First-principles data

Formula, Space group, Case, Functional, Remark, Result
single Cu adatom on the W(110) surface whose outermost layer is one-quarter Si, -, -, r2SCAN+rVV10, not checked against measurements; the added element's arrangement is assumed, hopping barrier along the easiest diffusion direction 0.455 eV; surface exchange barrier 0.535 eV
the gas-phase ion-pair formation e⁻ + Si(NMe2)(OEt) → Si(NMe2)⁺ + OEt⁻ + e⁻, -, -, r2SCAN-D4//ωB97X-D3(BJ), not checked against measurements, minimum energy thermochemically required for the reaction at 0 K 9.37 eV
(321) twin boundary in θ-CuAl2, -, -, RPBE, not checked against measurements, separation work 1.79 J m-2
SiO₂ on Si₀.₇₅Ge₀.₂₅(001) pseudomorphic to Si, -, "Si dangling bond (backed by two Si and one Ge, a centre of the Pb family) near the interface, 0.9 Å into the Si0.75Ge0.25 from interface 1, total charge +1, reaction: Si-H + H on an anion → bare Si + H2", r2SCAN, one path at one site in one model; the reactants have a lower arrangement; a lower spin state wasn't relaxed; only H's modes are counted; the same calculation in HSE06 missed its lab check, "zero-point energy of the transition state minus that of the reactant state, with hydrogen -0.131 eV; ΔZPE of the forward barrier for D -0.093 eV; zero-point vibrational energy correction to the reverse activation barrier, ordinary hydrogen (¹H) 0.017 eV; ΔE_ZPE,rev (D) 0.012 eV; ZPE correction to the reaction energy (H) -0.148 eV; reaction-energy shift from zero-point motion for ²H -0.105 eV"
dissociation of adsorbed TaBr₂ into TaBr* and Br* on Si-terminated TaSi₂(101̄2), -, -, optB88-vdW//rev-vdW-DF2, this method puts whole depositions too far uphill, "surface reaction energy ΔE, each adsorbate in its own cell -0.07 eV"
amorphous SiO₂ with 4.1 OH/nm², -, "reaction OH* + PhCOOH → C7H5O2* + H2O (PhCOOH = benzoic acid), 1.45 nm² cell", r2SCAN+rVV10, one patch of a glass that a learned potential made; the slab has a lower form, length of the new Si-O bond in the product 1.63 Å
GaInZnO₄, "R3m, no. 160", "arsenic at the zinc position (As(Zn)), ordered model, charge +3, no free-carrier scattering, 1e20 defects/cm³, averaged over directions", HSE06 (partly with r2SCAN force constants) + T-matrix and Boltzmann transport, "the same calculation in r2SCAN missed its lab check on dopants that give free carriers; the real, disordered material conducts heat much less well", phonon thermal conductivity at 300 K with the defect's mass mismatch but unchanged force constants 25.3 W/(m K)
amorphous oxide with a metal composition of In:Ga:Zn = 4:2:3, -, "O atom (bonded to 2 In, 1 Ga and 1 Zn; 3.23 Å from the defect) at interstitial H (charge +1; as a hydroxyl; nearest metals Zn at 2.3 Å, In at 2.6 Å, In at 2.6 Å, Zn at 2.6 Å and In at 3.0 Å)", HSE06 on r2SCAN geometries, such values missed their lab check; a learned potential made the glass; the structure isn't a minimum in HSE06; includes a lasting rearrangement of the glass, C_Q(¹⁷O) -3.84 MHz
MoF on Si-terminated tetragonal MoSi₂(112), -, -, optB88-vdW//rev-vdW-DF2, "the same calculation in rev-vdW-DF2 missed its lab check; some starts fell apart, so it may be short-lived", "formation energy with Mo(s), HF(g) and H₂(g) as reference states -1.17 eV"
B interstitial at the coincidence-lattice interface between NiAl(110) and Ru(0001), -, "one solute atom per 0.93 nm², matched at 8:15 surface cells, rotated by 30°, Ru strained by -0.2% and -2.2%", PBEsol, "not checked against measurements; an idealized interface, with no sites tried inside the Ru", energy of the solute at its most stable segregation site minus that at an interstitial site in bulk NiAl -3.13 eV
clean Cu(111) surface versus an a-SiO₂ surface with 4.1 OH groups per nm², -, "initial uptake of MoCl5 after the inhibitor 3-hexyne (100 Pa; a full layer wherever it stays), precursor at 10 Pa", transition-state theory on optB88-vdW//r2SCAN+rVV10 (no better than guessing on published processes), "r2SCAN+rVV10 missed its lab check on sticking probabilities; first steps on ideal surfaces, not a film's selectivity; one patch of a glass that a learned potential made; the slab has a lower form; this approach missed its lab check on selectivity; uptake on Cu(111) is rough; uptake on SiO2 may be too low", log10 of the ratio of the uptake rate on Cu(111) to that on SiO₂ at 250 °C 0.0; log10 of the ratio of the uptake rate on Cu(111) to that on SiO₂ at 400 °C 0.4; log10 of the ratio of the uptake rate on Cu(111) to that on SiO₂ at 550 °C 0.3
"bare Cu(111) versus AlN(0001), with NH2 on three in four of the top Al atoms and NH3 on the rest", -, "initial uptake of HfCl4 after the inhibitor acetic acid (100 Pa; a full layer wherever it stays), precursor at 10 Pa", transition-state theory on optB88-vdW//r2SCAN+rVV10 (no better than guessing on published processes), "r2SCAN+rVV10 missed its lab check on sticking probabilities; first steps on ideal surfaces, not a film's selectivity; the limits are for a further step that takes 1 s or no time; this approach missed its lab check on selectivity; uptake on Cu(111) is rough", lower limit of the common logarithm of the Cu(111)-to-AlN uptake-rate ratio at 350 °C -0.7; upper estimate of log10 of the uptake rate on Cu(111) relative to AlN at 350 °C 0.9
the gas-phase dissociative electron attachment e⁻ + Mo(CO)4(PF3) → Mo(CO)3(PF3)⁻ + CO, -, -, r2SCAN-D4//ωB97X-D3(BJ), not checked against measurements, minimum energy thermochemically required for the reaction at 0 K -0.20 eV
dissociative ionization of gas-phase NbO₂(OH) by electron impact to give NbO(OH)⁺ + O + 2e⁻, -, -, CCSD(T)//ωB97X-D3(BJ), not checked against measurements; some of this molecule's thresholds have a large triples correction, minimum energy thermochemically required for the reaction at 0 K 14.15 eV
the gas-phase abstraction Ir(EtCp)(chd) + CH3 → Ir(cyclo[C(CH2CH2)CHCHCHCH])(chd) + CH4, -, "chd: 1,3-cyclohexadiene", transition-state theory with Eckart tunneling on ωB97M-V//ωB97X-D3(BJ), not checked against measurements, log₁₀ of the rate coefficient in cm³ molecule⁻¹ s⁻¹ at 100 °C in the high-pressure limit -20.5; log₁₀ of the rate coefficient in cm³ molecule⁻¹ s⁻¹ at 200 °C in the high-pressure limit -19.2; log₁₀ of the rate coefficient in cm³ molecule⁻¹ s⁻¹ at 300 °C in the high-pressure limit -18.3; log₁₀ of the rate coefficient in cm³ molecule⁻¹ s⁻¹ at 400 °C in the high-pressure limit -17.5
hexagonal La₂O₃, "P3̄m1, no. 164", "silicon interstitial (Siᵢ), in the lowest form on its migration path", PBEsol, a rival form or path lies close; not checked against measurements, Ω_rel at q = 0 28.6 Å3
tetragonal P42/nmc Hf₀.₅Zr₀.₅O₂ with Ga substituting 12.5% of the cation sites and charge-compensating vacancies on 3.12% of the O sites, -, "clamped to the polar phase's (001) plane at -2% biaxial strain, in its own lowest orientation, one quasi-random Hf14Zr14Ga4O62 cell", LDA, "not checked against measurements; the tetragonal cell is distorted, and is tetragonal only on average", shortest cell edge in the pseudocubic setting 4.875 Å; intermediate pseudocubic lattice parameter 5.071 Å; longest pseudocubic lattice constant 5.088 Å
SiClI₃ on the Si-terminated (110) surface of Mo₅Si₃, -, -, rev-vdW-DF2, "this method missed its lab check; some starts fell apart, so it may be short-lived", "chemisorption or physisorption energy (negative if bound) -2.52 eV; E_f (vs. HCl(g), SiH₄(g), HI(g), H₂(g)) -5.27 eV"
amorphous oxide with a metal composition of In:Ga:Zn = 1:2:1, -, "In atom (neighbours O at 2.06, 2.09, 2.17, 2.19 and 2.24 Å; nearest metal Ga at 2.71 Å; 4.98 Å from the defect) at an O vacancy (charge +1; the missing O was bonded to 1 Ga and 3 Zn; nearest metals Zn at 1.8 Å, Zn at 1.8 Å, Zn at 2.1 Å, Ga at 2.7 Å and In at 3.5 Å)", LAK on r2SCAN geometries, not checked against measurements; a learned potential made the glass; it may ionize in a larger cell; the isotropic part lacks core polarization; this form is never the stable one in HSE06, ¹¹⁵In hyperfine tensor average (Axx + Ayy + Azz)/3 120 MHz; smallest-magnitude principal value of the ¹¹⁵In hyperfine tensor 118 MHz; middle eigenvalue of the In-115 hyperfine matrix (ordered by magnitude) 118 MHz; ¹¹⁵In hyperfine coupling tensor principal component (largest in magnitude) 123 MHz
gaseous SiF3(NiPr2), -, name: (diisopropylamino)trifluorosilane, ωB97M-V//ωB97X-D3(BJ), not checked against measurements, vertical IE 9.00 eV; adiabatic IE 8.50 eV
Ti, "P6₃/mmc, no. 194", substitutional Bi solute on the Ti site at the (0001) deformation fault (I2), RPBE on r2SCAN geometries, not checked against measurements, "E_seg at the site nearest the fault plane, negative for binding -0.496 eV"
reactant complex of the gas-phase oxidative addition Ir(C2H4)(acac) + H2O → IrH(C2H4)(acac)(OH), -, singlet; acac: acetylacetonate, ωB97M-V//ωB97X-D3(BJ), not checked against measurements, enthalpy relative to the separated reactants at 298 K -112.1 kJ/mol
Ir(C₂H₄)₂(a) → Ir(C₂H₄)(a) + C₂H₄(a) on the iridium (111) surface, -, -, RPBE//rev-vdW-DF2, this method puts whole depositions too far uphill, "surface reaction energy ΔE, each adsorbate in its own cell -0.31 eV"
amorphous In-Ga-Zn oxide (In:Ga:Zn = 2:1:2), -, O atom (of those within 4 Å) whose 1s level changes most at interstitial H (charge -1), LAK on r2SCAN geometries, such values missed their lab check; a learned potential made the glass; some sites aren't minima in HSE06; some sites include a lasting rearrangement of the glass; most sites probably have a lower form, "mean magnitude of the ¹⁷O quadrupolar coupling constant C_Q over 16 sites 3.30 MHz; lower end of the range of ¹⁷O C_Q magnitudes across 16 sites 1.88 MHz; ¹⁷O C_Q magnitude (max of 16 sites) 5.15 MHz; standard deviation (1σ) of the magnitude of the ¹⁷O quadrupolar coupling constant C_Q over 16 sites 0.90 MHz; size of the quadrupole coupling C_Q of ¹⁷O (mean over the 3 sites where it's bonded to 3 In) 4.58 MHz; size of the quadrupole coupling C_Q of ¹⁷O (mean over the 3 sites where it's bonded to 1 In, 1 Ga and 1 Zn) 3.68 MHz"
"the aqueous conversion of [Si(C2H4NO2)(OH)3] (trigonal bipyramidal, singlet, ligand bound by 1 O on N and 1 carbonyl O, protonated at amide N) to [Si(C2H4NO2)(OH)3] (tetrahedral, singlet, ligand bound by 1 O on N, protonated at amide N)", -, "ligand, in any protonation state: acetohydroxamate", ωB97M-V/SMD//B3LYP-D4 with 12 explicit outer waters and a learned potential's vibrations, not checked against measurements; unsure by about 10 kJ/mol, standard Gibbs free energy change at 25 °C 14.0 kJ/mol
Si, -, "gold at a substitutional site complexed with a fluorine interstitial (Au(Si)–Fᵢ), charge -1, spin 1/2, about Cs symmetry, nucleus: Si with 4 Si at 2.35 to 2.36 Å, 3.79 Å from the atom with the most spin", HSE06, sensitive to the k-mesh; the isotropic part lacks core polarization, eigenvalue of A(²⁹Si) closest to zero -23.6 MHz; ²⁹Si principal hyperfine coupling constant (intermediate in magnitude) -24.5 MHz; largest-magnitude principal value of the ²⁹Si hyperfine tensor -35.6 MHz
interstitial H in amorphous Ga-Zn oxide (Ga:Zn = 5:1), -, "Fermi level at the conduction band minimum, against ½H2", r2SCAN, "a learned potential made the glass; not checked against measurements; some of its traps are shallow in r2SCAN, and may ionise in a larger cell", "σ(E_f) over sites, q = -1 0.29 eV"
clean C54-TiSi₂(001), -, "reaction [C2H3O2]* + Hf(NMe2)4 → NMe2* + [C2H3O2]Hf(NMe2)3* (Hf(NMe2)4 = tetrakis(dimethylamido)hafnium) at a full inhibitor layer of acetic acid (bound by AcOH → C2H3O2* + H*; 3.2 per nm²), less one molecule per cell,, 1.57 nm² cell, gas at 10 Pa", transition-state theory on r2SCAN+rVV10, "not checked against measurements; an unconfirmed saddle; the product can fall back, so it assumes a further step that takes 1 s; the slab has a lower form; with estimated vibrations", "log10 of the net turnover frequency in s⁻¹ at 150 °C, neglecting competing reactions -5.2; log10 of the net turnover frequency in s⁻¹ at 250 °C, neglecting competing reactions -7.5; log10 of the net turnover frequency in s⁻¹ at 350 °C, neglecting competing reactions -9.3"
rutile TiO₂ supercell (16 formula units) containing 1 interstitial H plus 1 Ga substituting for Ti, -, "lowest arrangement found, stress-free, space group P1", r2SCAN+rVV10, not checked against measurements; the rutile cell can't hold a distortion that may lower it, effective coordination number of Ga 6; maximum Ga displacement from the ideal position 0.06 Å; maximum O displacement from the ideal position 0.21 Å; ⟨H–X⟩ bond length 0.979 Å; shortest H bond length 0.979 Å; effective coordination number of H 1
single gas-phase pair of neutral F and Y atoms, -, "lowest electronic state found, relative to the separate atoms", scalar-relativistic r2SCAN, not checked against measurements, pair potential V(r) at r = 1 Å 47.44 eV; pair potential V(r) at r = 1.1 Å 27.68 eV; pair potential V(r) at r = 1.2 Å 14.94 eV; pair potential V(r) at r = 1.3 Å 6.599 eV; pair potential V(r) at r = 1.4 Å 1.090 eV; pair potential V(r) at r = 1.5 Å -2.469 eV
oxidation of the Ge–Si bond in the SiGe cluster model Ge(OH)₂F-SiH₃ by H₂O₂ in aqueous solution, -, "3 further explicit waters, etchant at 1 mol/L, multistep oxidation", B3LYP-D4/C-PCM, this method missed its lab check; ωB97M-V's barriers for Ge and SiGe are far above those from measured etch rates, Gibbs free energy increase at 25 °C between the two points that define the ωB97M-V barrier 76.7 kJ/mol
amorphous In-Ga-Zn oxide (In:Ga:Zn = 1:3:2), -, "O atom (bonded to 1 Ga and 2 Zn; 3.82 Å from the defect) at an O vacancy holding two H (charge +2; as one H on metal and a hydroxyl; the missing O was bonded to 1 In, 1 Ga and 2 Zn; nearest metals Ga at 1.7 Å, Zn at 2.1 Å, Zn at 2.3 Å, In at 2.8 Å and Ga at 3.5 Å)", r2SCAN, "not checked against measurements; a learned potential made the glass; without the cell's charged background, about 0.2 eV higher per unit of positive charge; with the core hole its sign may differ", "initial-state oxygen 1s core-electron binding energy minus its mean value in the film without defects -0.64 eV; ΔEB(O 1s, initial state) with respect to the same site in the defect-free cell -0.05 eV"